{"formula": "O_i in a-In-Ga-Zn-O (In:Ga:Zn = 2:1:2)", "xc": "DFT (r2SCAN)", "remark": "a learned potential made the glass; not checked against measurements; it may sooner change its charge at some sites; a lower hop is often missed", "standard deviation over sites of the lowest single-hop barrier (charge -2, the spare oxide ion moves on) [eV]": 0.24}